Computed values

The (110) surface of FeC6H2O4N2·2H2O (space group P-1) (2 H termination above O and FeC6H2O4N2, from the bulk band edges) was studied in hybrid DFT (HSE06), where its ionization energy equals 4.47 eV.
Within hybrid DFT (HSE06), the (11-1) surface of CuAlTeSe (space group Cc) (ending in Te over Al, Te and Al, from the bulk band edges) is found to have an ionization energy of 5.67 eV.
Within DFT (r2SCAN), the (101) surface of Zr2Ni2GaBi (space group I-42d) (ending in ZrBi over Ni and ZrGa, from the bulk band edges) is found to have an ionization energy of 4.34 eV.
Within hybrid DFT (HSE06), the (011) surface of ordered In0.5Ga1.5O3 (space group P-1) (Ga termination above O, from the bulk band edges) is found to have an ionization energy of 9.10 eV.
The (100) surface of grossite CA2 (a half layer of CaO termination above AlO2, from the bulk band edges) was studied in hybrid DFT (HSE06), where its ionization energy equals 7.33 eV.
The (10-1) surface of CaBiO3 (space group P21/c) (O termination above O and O, from the bulk band edges) was studied in DFT (r2SCAN), where its ionization energy equals 4.99 eV.
The (010) surface of SrBi2B4O10 (space group P-1) (ending in half a plane of O over B, from the bulk band edges) was studied in DFT (r2SCAN), where its ionization energy equals 6.18 eV.
Within r2SCAN+U, the (10-14) surface of O3-NaCrO2 (space group R-3m) (ending in O over NaCr, from the bulk band edges) is found to have an ionization energy of 4.20 eV.
Within DFT (r2SCAN), the (001) surface of MnIn2Zr2S6 (space group C2/m) (a half layer of In termination above 3 S, from the bulk band edges) is found to have an ionization energy of 4.36 eV.
The (201) surface of ordered Sr0.25Ca0.75Te (space group Cmmm) (SrCa3Te4 termination above SrCa3Te4, from the bulk band edges) was studied in r2SCAN+rVV10, where its ionization energy equals 4.70 eV.
Within hybrid DFT (HSE06), the (114) surface of CuGa3As2Se2 (space group P-4m2) (CuGa3As2Se2 termination above CuGa3As2Se2, from the bulk band edges) is found to have an ionization energy of 5.28 eV.
The (101) surface of LaY7O12 (space group I212121) (O termination above YO, Y2O2, YO, O and Y, from the bulk band edges) was studied in hybrid DFT (HSE06), where its ionization energy equals 5.80 eV.
The (103) surface of Mg2NiO3 (space group Immm) (Mg2NiO3 termination above Mg2NiO3, from the bulk band edges) was studied in hybrid DFT (HSE06), where its ionization energy equals 5.61 eV.
The (110) surface of Cs2KCoF6 (space group Immm) (a half layer of Cs termination above F, from the bulk band edges) was studied in r2SCAN+U, where its ionization energy equals 5.70 eV.
The (001) surface of lithium triniobate (LiNb3O8) (space group P21/c) (O termination above O, from the bulk band edges) was studied in DFT (r2SCAN), where its ionization energy equals 8.99 eV.
Within DFT (r2SCAN), the (100) surface of X1-lanthanum oxyorthosilicate (O termination above La, from the bulk band edges) is found to have an ionization energy of 5.31 eV.
Within r2SCAN+rVV10, the (105) surface of Ag3InGa2Se6 (space group I-4) (AgSe termination above Ag, from the bulk band edges) is found to have an ionization energy of 5.58 eV.
The (010) surface of cesium diuranate (Cs2U2O7) (space group C2/m) (Cs2U2O7 termination above Cs2U2O7, from the bulk band edges) was studied in hybrid DFT (HSE06), where its ionization energy equals 5.45 eV.
Within hybrid DFT (HSE06), the (001) surface of LaP7 (space group P21/c) (P termination above P, P and P, from the bulk band edges) is found to have an ionization energy of 5.91 eV.
The (100) surface of Ba2TiS4 (space group Pnma) (ending in S (out of BaS) over Ba (out of BaS), Ba, 2 S, S, Ti, Ti, S, 2 S, Ba, BaS, BaS and Ba, from the bulk band edges) was studied in r2SCAN+rVV10, where its ionization energy equals 4.93 eV.
Within hybrid DFT (HSE06), the (010) surface of calciborite (calcium metaborate) (O termination above Ca, from the bulk band edges) is found to have an ionization energy of 7.61 eV.
Within hybrid DFT (HSE06), the (10-12) surface of Ba3TeS2 (space group P-3m1) (Ba3TeS2 termination above Ba3TeS2, from the bulk band edges) is found to have an ionization energy of 4.40 eV.
Within hybrid DFT (HSE06), the (10-14) surface of rhombohedral cobalt hexafluorozirconate (space group R-3) (a half layer of F termination above a half layer of F and CoZrF2, from the bulk band edges) is found to have an ionization energy of 8.94 eV.
Within hybrid DFT (HSE06), the (100) surface of Sr3Al2Bi4 (space group C2/c) (a half layer of Sr termination above Bi, from the bulk band edges) is found to have an ionization energy of 2.17 eV.